Calculated properties

- hcp aluminum(0001), 4.7 Å thick: PET-MAD-S 1.6 (machine-learned potential) surface energy 0.8 J m⁻²; vs observed: Al (Fm-3m): mean surface energy = 1.08 J/m² (at the melting point)
- ZnHg2Cd2S5(100) (Imm2), 4.1 Å thick: PBEsol surface energy 0.3 J m⁻²
- delafossite copper indium oxide(10-10) (R-3m), 4.8 Å thick: PBEsol surface energy 1.5 J m⁻²
- WN (P63mc), (10-10) surface, 5.0 Å film: PBEsol surface energy 1.4 J m⁻²
- TaNbC2 (P4/mmm), (110) surface, 6.7 Å film: PBEsol surface energy 1.8 J m⁻²
- NiFe2O3(001) (I4/mmm), 13.0 Å thick: PBE surface energy 0.1 J m⁻²
- Ag3Pt(111) (Pm-3m), 9.3 Å thick: PBEsol surface energy 1.2 J m⁻²
- TiHf2N3(100) (C2/m), 19.9 Å thick: vdW-DF-cx (remark: doubtful: it includes the strain energy of another functional's geometry) surface energy 2.1 J m⁻²
- Al2CS(11-20) (R-3m), 6.4 Å thick: PBE surface energy 1.4 J m⁻²
- CoAl (C2/m), (010) surface, 3.9 Å film: PBE surface energy 2.0 J m⁻²
- ordered Ga0.75Al0.25N(010) (Cm), 8.0 Å thick: SevenNet-l3i5+D3(BJ) (machine-learned potential) surface energy 2.2 J m⁻²
- InAuNiSn (P3m1), (11-20) surface, 6.3 Å film: PBE surface energy 0.8 J m⁻²
- cubic strontium fluoride(110) (Fm-3m), 8.2 Å thick: PBEsol surface energy 0.6 J m⁻²; vs observed: SrF2 (fluorite, Fm-3m): surface energy = 0.42 J/m² (controlled cleavage)
- GeSiN2O(010) (Cm), 7.5 Å thick: SevenNet-l3i5+D3(BJ) (machine-learned potential) surface energy 2.2 J m⁻²
- Al2GaSb3(11-20) (P3m1), 8.8 Å thick: r2SCAN (remark: doubtful: it includes the strain energy of another functional's geometry) surface energy 0.6 J m⁻²
- AlMoTi2(110) (Fm-3m), 4.4 Å thick: PBE (remark: doubtful: it includes the strain energy of another functional's geometry) surface energy 2.1 J m⁻²
- trigonal Te (P3121), (0001) surface, 7.9 Å film: MACE-MPA-0 (machine-learned potential) (remark: doubtful) surface energy 0.3 J m⁻²
- SnSrSe2(11-20) (R-3m), 4.4 Å thick: PET-MAD-S 1.6 (machine-learned potential) surface energy 0.3 J m⁻²
- InCs6As3(010) (P21/m), 6.5 Å thick: MACE-MPA-0+D3(BJ) (machine-learned potential) surface energy 0.2 J m⁻²
- LaMn2Si2 (I4/mmm), (101) surface, 7.4 Å film: BLYP (remark: doubtful: it includes the strain energy of another functional's geometry) surface energy 1.2 J m⁻²
- NiCoSi4(101) (P4/mmm), 12.3 Å thick: WC (remark: doubtful: it includes the strain energy of another functional's geometry) surface energy 1.6 J m⁻²
- Ca2ZnSn (Amm2), (010) surface, 4.4 Å film: PBE surface energy 0.6 J m⁻²
- ferroelectric sodium nitrite(100), 3.5 Å thick: PBEsol surface energy 0.2 J m⁻²
- fcc ruthenium(110), 6.7 Å thick: PBEsol surface energy 3.3 J m⁻²